Computed values

Na2S in P63/mmc by HSE06 => calculated Eg (direct) 2.80 eV
orthorhombic GaNbCl7 (gallium niobium chloride) in Immm by HSE06 => calculated Eg (direct) 2.32 eV